First-principles data

bare TiO2(110) in the rutile structure, ordered monolayer of the phosphonic acid C7H9O3P (R-PO(OH)2 → RPO3H* + H*, R = benzyl, H* on a surface anion), 2.61 molecules per nm², 1 per cell; rev-vdW-DF2 (remark: this kind of calculation missed its lab check; sensitive to the slab's thickness; such tilts were far too large); tail tilt angle θ from the surface normal 56 °
unmodified gold (111), ordered monolayer of the carboxylic acid C11H5F17O2 (R-COOH → RCOO* + ½ H2, R = 1H,1H,2H,2H-perfluorodecyl), 3.43 molecules per nm², 1 per cell; rev-vdW-DF2 (remark: this kind of calculation missed its lab check; such tilts were far too large; without the herringbone reconstruction); tail tilt angle θ from the surface normal 36 °
unmodified cobalt (0001), ordered monolayer of the alcohol C18H38O (R-OH → RO* + ½ H2, R = octadecyl), 3.81 molecules per nm², 1 per cell; rev-vdW-DF2 (remark: this kind of calculation missed its lab check; such tilts were far too large); tail tilt angle θ from the surface normal 47 °
unmodified nickel (111), ordered monolayer of the alcohol C8H18O (R-OH → RO* + ½ H2, R = octyl), 4.81 molecules per nm², 1 per cell; rev-vdW-DF2 (remark: this kind of calculation missed its lab check; such tilts were far too large); tail tilt angle θ from the surface normal 32 °
unmodified platinum (111), ordered monolayer of the phosphonic acid C10H6F17O3P (R-PO(OH)2 → RPO3H* + ½ H2, R = 1H,1H,2H,2H-perfluorodecyl), 2.5 molecules per nm², 1 per cell; rev-vdW-DF2 (remark: this kind of calculation missed its lab check; such tilts were far too large); tail tilt angle θ from the surface normal 55 °
hydroxylated monoclinic ZrO2(-111), with 4.5 bridging OH per nm², ordered monolayer of the silanetriol C12H28O3Si (O-H* + R-Si(OH)3 → O-Si(OH)2R* + H2O, R = dodecyl), 2.25 molecules per nm², 1 per cell; rev-vdW-DF2 (remark: this kind of calculation missed its lab check; such tilts were far too large; the silanes aren't cross-linked; protons moved, so the layer isn't quite the equation's product; includes a rearrangement of the surface); tail tilt angle θ from the surface normal 66 °
bare W(110), ordered monolayer of the carboxylic acid C12H25NO2 (R-COOH → RCOO* + ½ H2, R = 11-aminoundecyl), 4.72 molecules per nm², 1 per cell; rev-vdW-DF2 (remark: this kind of calculation missed its lab check; such tilts were far too large; a carboxylate has bent over, and binds through its carbon too); tail tilt angle θ from the surface normal 35 °
unmodified rhodium (111), ordered monolayer of the thiol C6H6S (R-SH → RS* + ½ H2, R = phenyl), 3.22 molecules per nm², 1 per cell; rev-vdW-DF2 (remark: this kind of calculation missed its lab check; such tilts were far too large); tail tilt angle θ from the surface normal 61 °
unmodified niobium (110), ordered monolayer of the amine C12H27N (R-NH2 → RNH2*, R = dodecyl), 4.34 molecules per nm², 1 per cell; rev-vdW-DF2 (remark: this kind of calculation missed its lab check; such tilts were far too large); tail tilt angle θ from the surface normal 36 °